Computed values

| compound | theory | remark | result |
|---|---|---|---|
| single tungsten adatom on Al(111) whose surface layer is a quarter Ru | r2SCAN+rVV10 | not checked against measurements; the adatom is metastable, as it's lower once it enters or rearranges the surface; the adatom is partly embedded, or the surface buckles under it; functionals disagree on its spin; the added element's arrangement is assumed | hopping diffusion barrier in the easiest direction 2.624 eV |
| a single Cr adatom on monolayer MoSe2 | rev-vdW-DF2 | the same calculation in r2SCAN+rVV10 missed its lab check on barriers; a closer site of lower spin may have been missed | hopping diffusion barrier in the easiest direction 0.217 eV |
| a single Nb adatom on bare NiSi(010), in the setting Pnma, whose b is the shortest axis | RPBE | the same calculation in r2SCAN+rVV10 missed its lab check on barriers; the thin slab distorts; the surface is metastable, as it has a lower form | hopping diffusion barrier in the easiest direction 1.949 eV |
| a single Sb adatom on monolayer 1T-SnS2 | r2SCAN+rVV10 | this method missed its lab check on barriers; may depend on the cell and k-mesh | hopping diffusion barrier in the easiest direction 0.202 eV |
| a single Pt adatom on diamond(111), with one H on each top C atom | rev-vdW-DF2 | the same calculation in r2SCAN+rVV10 missed its lab check on barriers; it has partly or wholly broken a bond of the surface | hopping diffusion barrier in the easiest direction 1.568 eV |
| a single Ge adatom on Si(100)-(2×1), with one Cl on each dimer atom | r2SCAN+rVV10 | this method missed its lab check on barriers; a lower site may have been missed; the adatom is metastable, as it's lower once it enters or rearranges the surface; it may sink or react before it hops; may depend on the cell and k-mesh | hopping diffusion barrier in the easiest direction 1.206 eV |
| single Re adatom on clean GaN(10$\bar{1}$0) | HSE06//r2SCAN+rVV10 | the same calculation in r2SCAN+rVV10 missed its lab check on barriers; the adatom is metastable, as it's lower once it enters or rearranges the surface; assumes that the spin changes freely along the path | hopping diffusion barrier in the easiest direction 0.457 eV; hopping diffusion barrier in the second easiest direction 1.638 eV |
| isolated Fe adatom on Cu(110) | PBEsol | the same calculation in r2SCAN+rVV10 missed its lab check on barriers; the adatom is metastable, as it's lower once it enters or rearranges the surface | hopping diffusion barrier in the easiest direction 0.339 eV; hopping diffusion barrier in the second easiest direction 1.663 eV; barrier for exchange with a surface atom 0.353 eV |
| single cobalt adatom on Ta(110) whose surface layer is a quarter Bi | r2SCAN+rVV10 | not checked against measurements; the adatom is metastable, as it's lower once it enters or rearranges the surface; it may sink or react before it hops; probably depends on the cell's size; functionals disagree on its spin; the added element's arrangement is assumed | hopping diffusion barrier in the easiest direction 0.945 eV; barrier for exchange with a surface atom 0.183 eV |
| isolated Cl adatom on Hf(0001) | RPBE | the same calculation in r2SCAN+rVV10 missed its lab check on barriers; the program warned about an electronic state; the slab's magnetism may be an artefact | hopping diffusion barrier in the easiest direction 0.192 eV |
| single Al adatom on single-layer WS$_2$ with its in-plane lattice constant expanded by 1.5% in both directions | PBEsol | the same calculation in r2SCAN+rVV10 missed its lab check on barriers | hopping diffusion barrier in the easiest direction 0.202 eV |
| isolated Mn adatom on Pt(111) under 3% biaxial tensile strain | PBEsol | not checked against measurements | hopping diffusion barrier in the easiest direction 0.163 eV |
| isolated F atom on a single MoTe$_2$ layer | PBEsol | the same calculation in r2SCAN+rVV10 missed its lab check on barriers | hopping diffusion barrier in the easiest direction 0.145 eV |
| lone Sb adatom on Ti-terminated TiN(111) with nothing else adsorbed | r2SCAN+rVV10 | this method missed its lab check on barriers; the program warned about an electronic state; the slab's magnetism may be an artefact | hopping diffusion barrier in the easiest direction 0.140 eV |
| isolated Ag adatom on Co(0001) under 3% biaxial tensile strain | RPBE | not checked against measurements | hopping diffusion barrier in the easiest direction 0.041 eV |
| single Co adatom on Ir(111) covered by one pseudomorphic Cu layer | RPBE | not checked against measurements; the search for paths was incomplete; the added element's arrangement is assumed | hopping diffusion barrier in the easiest direction 0.086 eV; barrier for exchange with a surface atom 0.562 eV |